DFT results

rev-vdW-DF2 on r²SCAN+rVV10 geometries gives one NH3 molecule in amorphous hydrogenated silicon-rich nitride (SiN:H) with 13 atomic percent hydrogen (simulation cell Si52N56H16) (remark: not checked against measurements; the glass is a bond-switching model; for the intact gas, which may also react with the glass; in some cells the gas only turns or shifts at the saddle, or a lower path may be missing, or the gas reacts beyond the saddle, or one of the path's saddles is unconfirmed, so the barrier may be too low) a permeation energy barrier ΔE_perm (top of the easiest pathway through the glass, with the free gas as zero), median value for 5 cells of 3.37 eV and a median diffusion barrier over 5 cells (highest point on the lowest-barrier path through the glass, relative to the lowest-energy site) of 3.84 eV.
r²SCAN+rVV10 gives one CO2 molecule in low-density amorphous form of SiO2 (at one cell's bottleneck, centred 2.91 Å from the nearest atom of the undisturbed glass, closest contact O to O 2.93 Å) (remark: not checked against measurements; the glass is a bond-switching model; one of the path's saddles is unconfirmed, so the barrier may be too low; the top is approximate, as no saddle converged) an E_TS − E_gas for permeation (TS: highest point of the easiest path through the glass, gas: free-gas reference state) of -0.32 eV, an activation energy for diffusion, from the most stable site to the top of the easiest path through the glass of 0.12 eV and a permeation-barrier zero-point correction ΔE_ZPE of 0.02 eV.
r²SCAN+rVV10 predicts that one Xe atom in amorphous Si:H at 10 at.% H concentration (cell composition H12Si108) (at one cell's bottleneck, in a ring of 11 Si atoms, centred 2.19 Å from the nearest atom of the undisturbed glass, closest contact Xe to Si 2.90 Å) (remark: not checked against measurements; a learned potential made the glass; bonds of the glass change; a lower path may be missing) has an E_TS − E_gas for permeation (TS: highest point of the easiest path through the glass, gas: free-gas reference state) of 6.20 eV, an activation energy for diffusion, from the most stable site to the top of the easiest path through the glass of 6.22 eV and a permeation-barrier zero-point correction ΔE_ZPE of 0.02 eV.
PBE0-D3(BJ) on r²SCAN+rVV10 geometries predicts that one He atom in amorphous Hf2Si2O5N2 (at one cell's bottleneck, in a ring of 3 Hf, 2 Si, 2 N and 3 O atoms, centred 1.93 Å from the nearest atom of the undisturbed glass, closest contact He to O 2.08 Å) (remark: not checked against measurements; a learned potential made the glass) has an E_TS − E_gas for permeation (TS: highest point of the easiest path through the glass, gas: free-gas reference state) of 0.81 eV and an activation energy for diffusion, from the most stable site to the top of the easiest path through the glass of 0.83 eV.
rev-vdW-DF2 on r²SCAN+rVV10 geometries predicts that one Ar atom in amorphous MgAl2O4 network (at one cell's bottleneck, in a ring of 4 Al, 1 Mg and 5 O atoms, centred 1.57 Å from the nearest atom of the undisturbed glass, closest contact Ar to O 2.48 Å) (remark: not checked against measurements; a learned potential made the glass; bonds of the glass change; a lower path may be missing) has an E_TS − E_gas for permeation (TS: highest point of the easiest path through the glass, gas: free-gas reference state) of 4.23 eV and an activation energy for diffusion, from the most stable site to the top of the easiest path through the glass of 3.58 eV.
PBE0-D3(BJ) on r²SCAN+rVV10 geometries gives one N2 molecule in amorphous GeO2 network (remark: not checked against measurements; a learned potential made the glass; in some cells the top is approximate, as no saddle converged) a permeation energy barrier ΔE_perm (top of the easiest pathway through the glass, with the free gas as zero), median value for 5 cells of 0.77 eV and a median diffusion barrier over 5 cells (highest point on the lowest-barrier path through the glass, relative to the lowest-energy site) of 1.05 eV.
r²SCAN on r²SCAN+rVV10 geometries predicts that one He atom in amorphous GeSe network (at one cell's bottleneck, centred 1.94 Å from the nearest atom of the undisturbed glass, closest contact He to Ge 2.47 Å) (remark: not checked against measurements; a learned potential made the glass) has an E_TS − E_gas for permeation (TS: highest point of the easiest path through the glass, gas: free-gas reference state) of 0.74 eV and an activation energy for diffusion, from the most stable site to the top of the easiest path through the glass of 0.51 eV.
r²SCAN+rVV10 gives one CO molecule in amorphous GeSe2 network (at one cell's bottleneck, centred 2.44 Å from the nearest atom of the undisturbed glass, closest contact O to Se 2.87 Å) (remark: not checked against measurements; a learned potential made the glass; what the saddle joins is unconfirmed; the top is approximate, as no saddle converged) an E_TS − E_gas for permeation (TS: highest point of the easiest path through the glass, gas: free-gas reference state) of 0.35 eV, an activation energy for diffusion, from the most stable site to the top of the easiest path through the glass of 0.60 eV and a permeation-barrier zero-point correction ΔE_ZPE of 0.04 eV.
rev-vdW-DF2 on r²SCAN+rVV10 geometries gives one Ar atom in amorphous TiSi2O6 (at one cell's bottleneck, in a ring of 2 Ti, 4 Si and 6 O atoms, centred 2.19 Å from the nearest atom of the undisturbed glass, closest contact Ar to O 2.67 Å) (remark: not checked against measurements; a learned potential made the glass; bonds of the glass change) an E_TS − E_gas for permeation (TS: highest point of the easiest path through the glass, gas: free-gas reference state) of 1.19 eV and an activation energy for diffusion, from the most stable site to the top of the easiest path through the glass of 1.39 eV.